SCAN gives a sheet of ordered W$_{0.5}$Mo$_{0.5}$O$_3$ (space group Pm) (2-layer stack) a theoretical band gap of 0.93 eV.
DFT-PBE gives the (010) surface of Na2LiRh3O6 (space group C2/m) (14.1 Å film) a theoretical band gap of 0.00 eV.
HSE06@PBE predicts that ordered NaTa$_{0.5}$Nb$_{0.5}$O$_3$ (space group R3) has a theoretical band gap of 4.51 eV.
HSE03 gives the (11$\bar{2}$0) face of TiSiC$_2$ (space group R3m) (film 9.6 angstroms in thickness) a theoretical band gap of 1.32 eV.